Calculated properties

We ran r²SCAN on HSE06 geometries on the S_Si-Sn_Si complex in Si-I (charge +1, spin 1/2, about C3v symmetry, nucleus: Si with 4 Si at 2.36 Å, 5.86 Å from the atom with the most spin, mean of 6 alike) (remark: probably depends on the cell's size; the isotropic part lacks core polarization) and found that its Si-29 contact hyperfine constant is -15.8 MHz and its anisotropic part b of the silicon-29 hyperfine interaction (where A∥ = a + 2b) is -0.52 MHz. When W_6 cluster on the clean m-ZrO2(-111) surface (most stable cluster geometry obtained, surface reaction not included) is calculated with rev-vdW-DF2 (remark: the same calculation in r2SCAN+rVV10 missed its lab check; rests on an intact structure that is metastable against reacting with the surface), the energy per atom to break the cluster up completely into isolated adatoms on the surface is 2.99 eV, the energy to remove one atom from the cluster as an isolated adatom is 3.69 eV, the formation energy per atom relative to the bulk metal is 2.65 eV, the cohesive energy per atom of the adsorbed cluster, including its bonding to the surface, vs. free atoms (positive = bound) is 6.09 eV, the energy cost of dividing into two surface-bound clusters with 4 and 2 atoms is 4.39 eV and the energy cost of dividing into two surface-bound clusters with 3 and 3 atoms is 4.90 eV. We ran harmonic transition-state theory on RPBE//rev-vdW-DF2 on the dissociation of adsorbed HCHO to adsorbed CH2 and O on Mo(110) with 2.3 preadsorbed acetylacetonate ligands per nm² (1.75 nm² cell, acac: acetylacetonate) (remark: the layer has a lower arrangement that the search missed; any barrier to entering the layer is left out) and found that its log10 of the reactive sticking coefficient at 300 °C, neglecting site blocking by the layer is -2.3. We ran r²SCAN on HSE06 geometries on the Cl_O-Ge_Al complex in alpha-Al2O3 (space group R-3c) (charge -1, spin 1/2, about C1 symmetry, nucleus: Al with 6 O at 1.87 to 2.06 Å, 2.82 Å from the atom with the most spin) and found that its ²⁷Al quadrupolar coupling constant is 2.80 MHz and its atomic spin population (Voronoi partitioning) is 0.064 electrons. When the gas-phase ligand exchange Hf(N(CH3)2)3Cp + Al(CH3)3 → Hf(N(CH3)2)2(CH3)Cp + Al(N(CH3)2)(CH3)2 is calculated with transition-state theory with Eckart tunneling on r²SCAN-D4//ωB97X-D3(BJ) (remark: not checked against measurements; part of the path wasn't followed, so the barrier may be higher; overstated, as the saddle lies below the reactants), the log₁₀ of the rate coefficient in cm³ molecule⁻¹ s⁻¹ at 100 °C in the high-pressure limit is -15.3, the log₁₀ of the rate coefficient in cm³ molecule⁻¹ s⁻¹ at 200 °C in the high-pressure limit is -15.5, the log₁₀ of the rate coefficient in cm³ molecule⁻¹ s⁻¹ at 300 °C in the high-pressure limit is -15.5 and the log₁₀ of the rate coefficient in cm³ molecule⁻¹ s⁻¹ at 400 °C in the high-pressure limit is -15.5. We ran r²SCAN+rVV10 on 1L CuGaP2S6 (CuInP2S6 prototype) (antipolar arrangement with alternate cell rows inverted, constrained to the polar-phase lattice) (remark: not checked against measurements) and found that its total energy referenced to the polar configuration is -47.8 meV per 10-atom cell. We ran PBEsol ΔSCF on r²SCAN+rVV10 geometries on an N atom (in NH2; bonded to 2 H, and to 2 Ga of the surface) of the adsorbed product of the step NH3 → NH2* + H* (NH3 dissociates at a bond to H) on GaN(10-10) (clean surface) (coverage 1.01 × 10¹⁴ cm⁻²) (remark: not checked against measurements; the product may have lower forms) and found that its XPS chemical shift of N 1s vs. N bonded to 3 H in NH3(g) is -1.82 eV. When a Pt_In center in w-InN is calculated with r²SCAN with HSE06 band edges (remark: a further charge may be stable; this method missed its lab check), the lowest stable charge state is 1 e. When an O atom (bonded to 3 In and 1 Ga; 2.83 Å from the defect) at an O vacancy (charge +2; the missing O was bonded to 2 In, 1 Ga and 1 Zn; nearest metals Ga at 1.6 Å, Zn at 2.1 Å, In at 2.6 Å, In at 2.8 Å and Zn at 3.4 Å) in non-crystalline In–Ga–Zn oxide with [In]:[Ga]:[Zn] = 2:1:2 is calculated with r2SCAN (remark: such values missed their lab check; a learned potential made the glass), the nuclear quadrupole coupling constant C_Q of ¹⁷O is -0.94 MHz and the asymmetry parameter η of the electric field gradient tensor is 0.70. When a surface Hf atom (bonded to 6 O, and to F of the adsorbate; 1.2 Å below the adsorbate-free surface's top heavy atom) beside intact adsorbed hexafluorobutadiene on HfO2(-111) (monoclinic, clean surface) (coverage 0.76 × 10¹⁴ cm⁻²) is calculated with PBEsol ΔSCF on r²SCAN+rVV10 geometries (remark: its lab check passed, but had no case like this; at best metastable, as a reacted form is lower; less sure for a transition metal in a compound), the ΔBE(Hf 4f7/2) vs. the substrate peak is 0.30 eV. When the band of the O-H stretch of hydrogen-bonded OH bonded to Si (the lower in wavenumber of 2 such; one mode per cell) at the reacting site before the step O-H* + O-Si(nPr)Cl2* → (O)2Si(nPr)Cl* + HCl (earlier: Si(nPr)Cl3 binds at O-H and loses Cl as HCl) on amorphous SiO2 with 4.1 OH per nm² (1.5 nm² cell) is calculated with r²SCAN+rVV10 (remark: such values missed their lab check in r2SCAN+rVV10; one small patch, and a learned potential made the glass), the harmonic frequency is 3480 1/cm and the harmonic wavenumber with deuterium substituted for hydrogen is 2536 1/cm. When Re on Al's site in wurtzite AlN (space group P63mc) (net spin 1 μB at charge -1 and 0 μB at charge -2, in a metastable form at charge -1) is calculated with DD-r²SCAN (remark: a lower electronic state was found), the (-/2-) level relative to the valence band maximum is 5.22 eV and the (-/2-) level's depth below the conduction band minimum is 1.43 eV. We ran HSE06 ΔSCF on r²SCAN geometries on an O atom (neighbours Ga at 1.85 Å (which has 4 O), Ga at 1.86 Å (4 O), In at 2.11 Å (5 O)) in amorphous In-Ga oxide (In:Ga = 1:2) (defect-free, quenched sample 8) (remark: not checked against measurements; a learned potential made the glass) and found that its XPS chemical shift ΔEb of the O 1s level relative to its mean in the defect-free film is 0.40 eV. When the band of the bend of CH bonded to two C and Ru (mixed with the C-C stretch of CH bonded to two C and Ru; the 2nd highest in wavenumber of 4 such; 2 modes per cell) at the reacting site after the step N-H* + RuCp2 → N-Ru(C5H5)* + CpH on β-phase Si3N4 (0001) surface with areal densities of 6.0 NH2/nm² and 6.0 NH/nm² (supercell cross-section 1.5 nm²) is calculated with PBEsol (remark: not checked against measurements; the product may have lower forms; rough, from few k-points), the in-plane IR intensity per cell (x + y) is 2.8 km/mol. When the reaction Si-O + H2S → Si-SH + H-O of one molecule with one Si-O bond in amorphous silicon oxycarbide with 9% C and no H (modelled as Si42C10O64) (lowest found in a search over such bonds) is calculated with r²SCAN+rVV10 (remark: this method missed its lab check on reaction energies; the glass is a bond-switching model), the ΔrE relative to the infinitely separated molecule and glass, negative if exoergic is -0.90 eV. When a single Sn adatom at a B step (with a triangular microfacet) of Rh(111) is calculated with r²SCAN+rVV10 (remark: this method missed its lab check on barriers; the slab's magnetism may be an artefact), the Ea for hopping on the upper terrace is 0.146 eV, the edge-diffusion activation barrier at the lower step edge (hop mechanism) is 0.444 eV, the step-edge crossing barrier for a downward hop, referenced to the adatom at the upper edge is 0.560 eV, the additional step-edge barrier for hopping down, taken as descent saddle energy minus terrace saddle energy is 0.536 eV, the Ea for step descent by exchange (initial state at the upper step edge) is 0.510 eV and the additional step-edge barrier for exchange descent, taken as descent saddle energy minus terrace saddle energy is 0.486 eV. When an O atom (of a hydroxyl; neighbours In at 2.17 Å (which has 5 O), In at 2.37 Å (6 O), In at 2.55 Å (6 O); H at 0.993 Å; 0.99 Å from the defect) at interstitial H (charge +1; as a hydroxyl; nearest metals In at 2.4 Å, Zn at 2.6 Å, In at 2.6 Å, In at 2.9 Å and Ga at 3.0 Å) in amorphous In-Ga-Zn oxide (In:Ga:Zn = 3:1:1) is calculated with r2SCAN (remark: such values missed their lab check; a learned potential made the glass), the nuclear quadrupole coupling constant C_Q of ¹⁷O is 5.40 MHz and the asymmetry parameter η of the electric field gradient tensor is 0.71. We ran r²SCAN on HSE06 geometries on a Ca_Y center in cubic Y2O3 (space group Ia-3) (charge 0, spin 1/2, on the Y site with 6 O at a mean 2.28 Å, about C1 symmetry, nucleus: O with 4 Y at 2.27 to 2.35 Å, 2.82 Å from the atom with the most spin) (remark: a lower, rearranged state exists) and found that its ¹⁷O quadrupolar coupling constant CQ is -2.01 MHz and its atomic spin population (Voronoi partitioning) is 0.096 electrons. We ran LDA on r²SCAN+rVV10 geometries on a free-standing (100) film of 6 cation layers cut from antipolar orthorhombic (Pbca) Hf0.5Zr0.5O2 (indexed on a 10.0 × 5.2 × 5.1 Å cell, Hf and Zr in alternate planes, with 1 × (3 O replaced by 2 N) on each face per 27 Å² cell) (remark: not checked against measurements; the bare film is only metastable) and found that its ΔE_rxn for the bare film reacting with NH3 to release H2O, per 3 O exchanged for 2 N (negative = exothermic) is 4.991 eV. We ran r²SCAN on HSE06 geometries on In on Ga's site next to S on O's site in beta-Ga2O3 (space group C2/m) (charge +1, spin 1/2, on the O site with 3 Ga at a mean 1.91 Å and the Ga site with 6 O at a mean 2.00 Å, about C1 symmetry, nucleus: O with 3 Ga at 1.89 to 2.09 Å, 2.39 Å from the atom with the most spin) (remark: this charge is never the stable one) and found that its atomic spin population (Voronoi partitioning) is 0.342 electrons. We ran PBEsol on HSE06 geometries on a Pd_Ti center in tetragonal SrTiO3 (space group I4/mcm) (charge -1, spin 1/2, about C1 symmetry, nucleus: Pd with 6 O at 1.99 to 2.13 Å, part of the defect and with the most spin) (remark: some of the distortion may be the host's own) and found that its atomic spin population (Voronoi partitioning) is 0.544 electrons. We ran HSE06 ΔSCF on r²SCAN+rVV10 geometries on a surface Sn atom (bonded to 6 O, and to Zn of the adsorbate; 2.1 Å below the adsorbate-free surface's top heavy atom) beside the adsorbed product of the step O-H* + O-ZnEt* → (O)2Zn* + C2H6 (earlier: ZnEt2 binds at O-H and loses Et as C2H6) on hydroxylated SnO2(110) surface of rutile carrying 4.7 terminal plus 4.7 bridging OH per nm² (coverage 0.78 × 10¹⁴ cm⁻²) (remark: its lab check passed, but had no case like this; its calibration, in a metal, may not carry over; the product may have lower forms) and found that its Sn 3d5/2 binding energy (referenced to the vacuum level of the adsorbate-free surface, calibrated to one measured line) is 492.11 eV. When outward O migration at the mixed Mo/Si termination of tetragonal MoSi2(110) (O overlayer of areal density 5.6 nm⁻² (3 atoms per cell), most weakly held atom rising from its optimal site 2.15 to 4.3 Å beneath the surface to its optimal site no more than 2.15 Å beneath it, remainder left adsorbed) is calculated with rev-vdW-DF2 (remark: not checked against measurements), the overall classical barrier height (ZPE excluded) is 0.81 eV, the zero-point energy correction to the barrier is -0.04 eV and the pre-exponential factor at 300 °C is 9.8e+12 s⁻¹. We ran rev-vdW-DF2 on CH2OH adsorbed on Ru(10-15) precovered with 0.6 cymene per nm² (1.69 nm² cell, cymene: p-cymene) (remark: the search may have missed a lower arrangement of the layer) and found that its net Bader charge of the adsorbate is -0.26 e, its work function change upon adsorption, ΔΦ is -0.03 eV and its highest harmonic wavenumber of the adsorbate is 3267 1/cm.